Computed values

WMoAs₂Br₂ (space group P3m1) / r²SCAN+D3(BJ) / a: 3.277 angstrom / unit-cell edge length c: 13.18 angstrom / theoretical density: 7.983 g/cm^3 / mean nearest-neighbour (NN) spacing: 2.565 angstrom / d$_{min}$(Mo–first shell): 2.553 angstrom / maximum first-shell bond length around molybdenum: 2.586 angstrom
orthorhombic CaMo$_2$O$_5$ (calcium molybdenum oxide) (space group No. 59) / PBEsol+DMFT / calculated E$_g$: 0.00 eV
trigonal Ti$_2$MoSe$_2$Te$_4$ (space group No. 156), at the lattice parameters of W$_2$MoSe$_2$Te$_4$ / HSE06 / average DOS within approximately ±0.2 eV of the Fermi level: 0.263 states/eV per atom
monoclinic Nb$_2$BiN$_6$ (niobium bismuth nitride) (space group No. 12), at the lattice parameters of Nb$_2$BiO$_6$ / PBEsol / average DOS within approximately ±0.2 eV of the Fermi level: 0.966 states/eV per atom